DFT results

- AlN:Sn (P6₃mc) with [Sn] = 6.7×10²⁰ cm⁻³ (1.39% of Al sites), periodic array of neutral dopants, at the undoped r2SCAN lattice, no spin-orbit coupling: LAK on r2SCAN geometries (remark: not checked against measurements) calculated mean energy of the minority-spin Sn s level in the gap (above the valence band edge) 4.97 eV, calculated bottom of the minority-spin Sn s level in the gap (above the valence band edge) 4.79 eV, calculated top of the minority-spin Sn s level in the gap (above the valence band edge) 5.03 eV, filling of the minority-spin Sn s level in the gap 0.0 %, share on Sn of the minority-spin Sn s level in the gap 32 %
- TaHI4 + H2 → TaH2I3 + HI (gas-phase protonolysis): transition-state theory with Eckart tunneling on PBE0-D3(BJ)//ωB97X-D3(BJ) (remark: the same calculation in ωB97M-V missed its lab check on rates) log10 of the rate constant in cm³ molecule⁻¹ s⁻¹ (100 °C, high-pressure limit) -28.8, log10 of the rate constant in cm³ molecule⁻¹ s⁻¹ (200 °C, high-pressure limit) -25.1, log10 of the rate constant in cm³ molecule⁻¹ s⁻¹ (300 °C, high-pressure limit) -22.7, log10 of the rate constant in cm³ molecule⁻¹ s⁻¹ (400 °C, high-pressure limit) -21.0
- amorphous GeO2, reaction Ge-O + CH3OH → Ge-OCH3 + H-O of one molecule with one Ge-O bond, at one 1.76 Å bond picked as typical, with the attacked Ge bonded to 4 O, and the leaving O to 2 Ge at an angle of 126° to the bond, at the transition state: r2SCAN+rVV10 (remark: a learned potential made the glass; the attacked bond doesn't fully break) imaginary wavenumber with the rest of the glass held still 1168 cm-1, distance from the attacked Ge to the leaving O 1.95 Å, distance from the attacked Ge to the molecule's O 1.88 Å, distance from the molecule's O to the transferred H 1.24 Å, distance from the leaving O to the transferred H 1.23 Å
- amorphous phase of In-Ga-Zn-O with 2:1:3 cation stoichiometry, O atom (bonded to 1 In, 1 Ga and 2 Zn; 2.44 Å from the defect) at an O vacancy holding two H (charge 0; as two H on metals; the missing O was bonded to 3 In and 1 Zn; nearest metals In at 2.0 Å, In at 2.1 Å, Zn at 2.5 Å, In at 2.6 Å and Zn at 3.2 Å): LAK on r2SCAN geometries (remark: such values missed their lab check; a learned potential made the glass) quadrupole coupling C_Q of ¹⁷O 1.67 MHz